First-principles data

compound	symmetry	case	theory	remark	result
indium gallium zinc oxide (ZnInGaO4)	R3m, #160	H_O, ordered model, O site with 1 Ga and 3 Zn neighbors, q = +1, defect density 1e20 cm⁻³, without phonon-carrier scattering, isotropic average	r²SCAN + T-matrix and Boltzmann transport	this method missed its lab check on dopants that give free carriers; the defect's scattering is probably a little low; the real, disordered material conducts heat much less well; probably a little high, from the phonon mesh	κ_L reduction at 300 K 17 %; defect-induced thermal resistivity at 300 K 8.5 m K/kW
zinc-blende aluminum arsenide	F-43m, #216	Ga_Al, neutral, defect concentration 1 × 10²⁰ cm⁻³	PBEsol (partly with r²SCAN force constants) + T-matrix and Boltzmann transport	the same calculation in r2SCAN missed its lab check	κ_L reduction at 300 K 30 %; defect-induced thermal resistivity at 300 K 6.1 m K/kW
zinc-blende Ge0.5Si0.5	-	Ta_Ge, ordered structure, charge state -1, 2 unpaired electrons, free-carrier scattering neglected, defect concentration 1 × 10²⁰ cm⁻³	HSE06 (partly with r²SCAN force constants) + T-matrix and Boltzmann transport	the same calculation in r2SCAN missed its lab check on dopants that give free carriers; leaves out scattering by the defect's spin or reorientation; from a small supercell, whose images affect the defect strongly; the real, disordered material conducts heat much less well	κ_L reduction at 300 K 70 %; defect-induced thermal resistivity at 300 K 18 m K/kW
zinc-blende boron phosphide	-	Mg_i, charge state +2, free-carrier scattering neglected, defect concentration 1 × 10²⁰ cm⁻³	HSE06 (partly with r²SCAN force constants) + T-matrix and Boltzmann transport	the same calculation in r2SCAN missed its lab check on dopants that give free carriers; from a small supercell, whose images affect the defect strongly	κ_L reduction at 300 K 51 %; defect-induced thermal resistivity at 300 K 1.9 m K/kW
3C-silicon carbide	-	Al_C, defect charge +1, spin moment 2 μ_B, concentration 1·10²⁰ cm⁻³, neglecting scattering by free electrons and holes	PBEsol (partly with r²SCAN force constants) + T-matrix and Boltzmann transport	the same calculation in r2SCAN missed its lab check on dopants that give free carriers; the defect's scattering is probably a little low; leaves out scattering by the defect's spin or reorientation; may not be converged in the phonon mesh; rough, as its electronic state depends on the k-points; sensitive to a small gap between the defect's levels	κ_L reduction at 300 K 65 %; defect-induced thermal resistivity at 300 K 3.9 m K/kW
wurtzite gallium nitride	-	P_N, defect charge q = 0, n_def = 1 × 10^20 cm^-3, orientation-averaged	r²SCAN + T-matrix and Boltzmann transport	this method missed its lab check	κ_L reduction at 300 K 32 %; defect-induced thermal resistivity at 300 K 1.9 m K/kW
monoclinic hafnia	P2_1/c, #14	In_Hf, charge state -1, free-carrier scattering neglected, defect concentration 1 × 10²⁰ cm⁻³, directionally averaged	PBEsol (partly with r²SCAN force constants) + T-matrix and Boltzmann transport	the same calculation in r2SCAN missed its lab check on dopants that give free carriers; the defect's scattering is probably a little low; the host's anharmonic force constants fit less well than usual	κ_L reduction at 300 K 5.3 %; defect-induced thermal resistivity at 300 K 4.2 m K/kW
wurtzite aluminum nitride	-	Sb_Al, charge state +2, free-carrier scattering neglected, defect concentration 1 × 10²⁰ cm⁻³, directionally averaged	PBEsol (partly with r²SCAN force constants) + T-matrix and Boltzmann transport	the same calculation in r2SCAN missed its lab check on dopants that give free carriers; the defect's scattering is probably a little low	κ_L reduction at 300 K 63 %; defect-induced thermal resistivity at 300 K 5.4 m K/kW
rock-salt magnesium oxide	-	Sb_Mg, charge state +1, free-carrier scattering neglected, defect concentration 1 × 10²⁰ cm⁻³	HSE06 (partly with r²SCAN force constants) + T-matrix and Boltzmann transport	the same calculation in r2SCAN missed its lab check on dopants that give free carriers; the defect's scattering is probably a little low	κ_L reduction at 300 K 34 %; defect-induced thermal resistivity at 300 K 9.3 m K/kW
corundum-type gallium(III) oxide	-	Ga vacancy, charge state -3, free-carrier scattering neglected, defect concentration 1 × 10²⁰ cm⁻³, directionally averaged	PBEsol (partly with r²SCAN force constants) + T-matrix and Boltzmann transport	the same calculation in r2SCAN missed its lab check on dopants that give free carriers; the defect's scattering is probably a little low; the change in the bonds probably reaches beyond the atoms calculated; a lower structure may have been missed; this charge state may not be the stable one	κ_L reduction at 300 K 19 %; defect-induced thermal resistivity at 300 K 15 m K/kW
corundum (aluminum oxide)	-	Ga_Al, q = -2, Ga relaxed off-site, no electron–phonon scattering, defect density 1e20 cm⁻³, isotropic average	PBEsol (partly with r²SCAN force constants) + T-matrix and Boltzmann transport	the same calculation in r2SCAN missed its lab check on dopants that give free carriers; the defect's scattering is probably a little low; may not be converged in the phonon mesh	κ_L reduction at 300 K 31 %; defect-induced thermal resistivity at 300 K 13 m K/kW
zinc-blende boron nitride	-	La_B, neutral, defect concentration 1 × 10²⁰ cm⁻³	PBEsol (partly with r²SCAN force constants) + T-matrix and Boltzmann transport	the same calculation in r2SCAN missed its lab check; from a small supercell, whose images affect the defect strongly	κ_L reduction at 300 K 70 %; defect-induced thermal resistivity at 300 K 2.7 m K/kW
monoclinic ZrO2	P21/c	H on O's site, threefold O site, charge +1, no free-carrier scattering, 1e20 defects/cm³, averaged over directions	PBEsol (partly with r²SCAN force constants) + T-matrix and Boltzmann transport	the same calculation in r2SCAN missed its lab check on dopants that give free carriers; the defect's scattering is probably a little low; the host's anharmonic force constants fit less well than usual	κ_L reduction at 300 K 5.7 %; defect-induced thermal resistivity at 300 K 5.6 m K/kW
diamond-cubic germanium	Fd-3m, #227	Zn_Ge, charge state -2, free-carrier scattering neglected, defect concentration 1 × 10²⁰ cm⁻³	PBEsol (partly with r²SCAN force constants) + T-matrix and Boltzmann transport	the same calculation in r2SCAN missed its lab check on dopants that give free carriers; the host's gap nearly or wholly closes in this functional; sensitive to a small gap between the defect's levels	κ_L reduction at 300 K 24 %; defect-induced thermal resistivity at 300 K 6.3 m K/kW
diamond cubic Si	Fd-3m	Co on Si's site, neutral, 1 unpaired electron, 1e20 defects/cm³	PBEsol (partly with r²SCAN force constants) + T-matrix and Boltzmann transport	the same calculation in r2SCAN missed its lab check; leaves out scattering by the defect's spin or reorientation; rough, as its electronic state depends on the k-points	κ_L reduction at 300 K 69 %; defect-induced thermal resistivity at 300 K 17 m K/kW
zinc-blende InP	F-43m	interstitial H, charge -1, no free-carrier scattering, 1e20 defects/cm³	r²SCAN + T-matrix and Boltzmann transport	this method missed its lab check on dopants that give free carriers; the defect's scattering is probably a little low; rough, as an atom is too loosely held to be harmonic	κ_L reduction at 300 K 70 %; defect-induced thermal resistivity at 300 K 36 m K/kW
wurtzite zinc oxide	-	Be_Zn, defect charge q = 0, n_def = 1 × 10^20 cm^-3, orientation-averaged	HSE06 (partly with r²SCAN force constants) + T-matrix and Boltzmann transport	the same calculation in r2SCAN missed its lab check	κ_L reduction at 300 K 18 %; defect-induced thermal resistivity at 300 K 4.1 m K/kW
cubic diamond (carbon)	-	Pd_C, net charge +1, 1 unpaired e⁻, 1E20 defects/cc, free-carrier scattering omitted	HSE06 (partly with r²SCAN force constants) + T-matrix and Boltzmann transport	the same calculation in r2SCAN missed its lab check on dopants that give free carriers; leaves out scattering by the defect's spin or reorientation; rough, as its spin state depends on the k-points	κ_L reduction at 300 K 83 %; defect-induced thermal resistivity at 300 K 1.9 m K/kW
beta-silicon nitride	-	B_i, charge state +1, free-carrier scattering neglected, defect concentration 1 × 10²⁰ cm⁻³, directionally averaged	HSE06 (partly with r²SCAN force constants) + T-matrix and Boltzmann transport	the same calculation in r2SCAN missed its lab check on dopants that give free carriers; the defect's scattering is probably a little low; this method makes the pure crystal's conductivity far too high; a defect's relative effect may be much too large	κ_L reduction at 300 K 47 %
zinc-blende ZnSe	-	Sn_Zn, charge state +2, free-carrier scattering neglected, defect concentration 1 × 10²⁰ cm⁻³	HSE06 (partly with r²SCAN force constants) + T-matrix and Boltzmann transport	the same calculation in r2SCAN missed its lab check on dopants that give free carriers; the defect's scattering is probably a little low; the change in the bonds probably reaches beyond the atoms calculated	κ_L reduction at 300 K 22 %; defect-induced thermal resistivity at 300 K 16 m K/kW
tetragonal germania	-	Sb_Ge, charge state +1, free-carrier scattering neglected, defect concentration 1 × 10²⁰ cm⁻³, directionally averaged	HSE06 (partly with r²SCAN force constants) + T-matrix and Boltzmann transport	the same calculation in r2SCAN missed its lab check on dopants that give free carriers; the defect's scattering is probably a little low	κ_L reduction at 300 K 8.4 %; defect-induced thermal resistivity at 300 K 1.7 m K/kW
zinc-blende GaAs	F-43m	interstitial Mo, neutral, 1e20 defects/cm³	r²SCAN + T-matrix and Boltzmann transport	this method missed its lab check	κ_L reduction at 300 K 49 %; defect-induced thermal resistivity at 300 K 23 m K/kW
zinc-blende indium arsenide	-	P_As, neutral, defect concentration 1 × 10²⁰ cm⁻³	PBEsol (partly with r²SCAN force constants) + T-matrix and Boltzmann transport	the same calculation in r2SCAN missed its lab check; the host's gap nearly or wholly closes in this functional	κ_L reduction at 300 K 9.9 %; defect-induced thermal resistivity at 300 K 5.3 m K/kW
wurtzite InN	P63mc	F on N's site, charge +2, no free-carrier scattering, 1e20 defects/cm³, averaged over directions	r²SCAN + T-matrix and Boltzmann transport	this method missed its lab check on dopants that give free carriers; the defect's scattering is probably a little low	κ_L reduction at 300 K 53 %; defect-induced thermal resistivity at 300 K 9.8 m K/kW
cubic boron arsenide	-	N_As, neutral, defect concentration 1 × 10²⁰ cm⁻³	PBEsol (partly with r²SCAN force constants) + T-matrix and Boltzmann transport	the same calculation in r2SCAN missed its lab check	κ_L reduction at 300 K 83 %; defect-induced thermal resistivity at 300 K 3.9 m K/kW
AlSb	F-43m	Si on Al's site, charge +1, no free-carrier scattering, 1e20 defects/cm³	HSE06 (partly with r²SCAN force constants) + T-matrix and Boltzmann transport	the same calculation in r2SCAN missed its lab check on dopants that give free carriers; the defect's scattering is probably a little low	κ_L reduction at 300 K 26 %; defect-induced thermal resistivity at 300 K 5.0 m K/kW
zinc-blende aluminum phosphide	-	N_P, neutral, defect concentration 1 × 10²⁰ cm⁻³	r²SCAN + T-matrix and Boltzmann transport	this method missed its lab check	κ_L reduction at 300 K 33 %; defect-induced thermal resistivity at 300 K 4.6 m K/kW